Simulation summary

Compound  Space group  Case  Method  Remark  Result  experiment
SrPd2As2  I4/mmm  (100) surface, 6.5 Å film  optB88-vdW  -  work function Φ 4.05 eV  -
Th₂SeS₅  Pm  2D sheet, number of layers: 1  HSEsol  doubtful  ionization energy 6.78 eV  -
Cd₂SSe  P3m1  (112̄0) surface plane, t_film = 4.2 Å  DFT-LDA  doubtful: it includes the strain energy of another functional's geometry  surface energy γ 0.39 J/m2  -
yttrium indium nitride (Y₃In₂N₅)  R3̄m  Pb-for-In substitution (Pb_In), site fraction 1/6  GGA-PBEsol  doubtful: it includes the strain energy of another functional's geometry  ΔE_sub 2.14 eV  -
Ba₄In₂S₅Te₂  P4/mbm  neutral vacancy on the In sublattice (V_In), pure-element reservoirs, 26-atom supercell  GGA-PBE  -  formation energy 4.30 eV  -
In₂PAs  P4̄m2  -  SevenNet-0 (machine-learned potential)  -  B_0 50 GPa  -
intermetallic CoAl₆  I4/mmm  -  EAM (force field)  -  B_0 81 GPa  -
hexagonal CdSe  -  (112̄0) surface plane, t_film = 8.6 Å  GGA-PBEsol  -  ionization energy 5.84 eV  CdSe (P63mc): ionisation energy = 6.65 eV